Computed values

Crystal	Space group	Functional	Remark	CdSn5Te6–CdSn5S6 mixing energy (C2/m endmembers as reference) [meV atom⁻¹]
monoclinic CdSn5Te5S	Cm, #8	r2SCAN meta-GGA	doubtful: the cell and its end members may not have kept one structure	8.629
monoclinic CdSn5TeS5	Cm, #8	BEEF-vdW	doubtful: it includes the strain energy of another functional's geometry	4.890
monoclinic CdSn5Te2S4	C2/m, #12	SevenNet-l3i5 (machine-learned potential)	doubtful: the cell and its end members may not have kept one structure	26.91